Calculated properties

Sn2Te3Se [Cm] / PBE+D3(BJ) / density: 6.752 g/cm³ / mean distance to the nearest neighbour: 2.900 Å / lattice constant a: 13.27 Å / lattice constant b: 4.177 Å / lattice constant c: 7.272 Å / β of the conventional cell: 121.4 °
Tl3Br2I [P-6m2], (11-20) face, 6.8-Å-thick slab / HSE03 / electron affinity: 2.87 eV
rutile-type chromium(IV) oxide, (100) face, 6.6-Å-thick slab / DFT-PBEsol / surface energy: 1.19 J/m2
Sb2S3 (diantimony trisulfide) [C2/m], ultrathin sheet, 1 monolayer / PBE+D3(BJ) / ionization energy: 6.08 eV
NaLiNb2O6 [R3] / DFT-PBEsol / density: 4.352 g/cm³ / mean distance to the nearest neighbour: 1.962 Å / lattice constant a: 5.273 Å / lattice constant c: 14.82 Å / mean distance from Li to its 6 nearest neighbours: 2.239 Å / mean distance from Na to its 6 nearest neighbours: 2.358 Å
TaRu3 [Pm-3m], neutral Ta vacancy, 32-atom cell / DFT-PBEsol / density of states within about 0.4 eV of the Fermi level: 1.142 states/eV per atom
RuCoAl2 [I4/mmm], Pt_Ru center, 12.5% Pt doping / DFT-PBEsol / lattice constant a: 4.111 Å / lattice constant c: 11.68 Å / mean distance from the doped site to its 8 nearest neighbours: 2.572 Å / change in volume per atom: 0.401 %
Mg5CdPb6O12 [I4mm] / DFT-PBE / computed band gap: 1.18 eV
Co2GeSi [P21], (100) face, 4.5-Å-thick slab / PET-OMat-S (machine-learned potential) / surface energy: 1.41 J/m2
Sr2TiNbO6 [Fm-3m] / DFT-PBE (remark: doubtful: the cell and its end members may not have kept one structure) / energy of mixing from SrNbO3 and SrTiO3 in the Pm-3m structure: -24.03 meV/atom
SnSi4C5 [P3m1], N_C center (site 1 of 5), 1/20 substitution / DFT-PBEsol / lattice constant a: 3.176 Å / lattice constant c: 13.05 Å / mean distance from the doped site to its 3 nearest neighbours: 1.952 Å / change in volume per atom: -0.225 %
Cu2GaScO4 [P-3m1], neutral Cu_Sc center, cell size N_atoms = 32 / AM05 / computed widest gap near the Fermi level: 0.730 eV / computed gap between filled and empty levels: 0.000 eV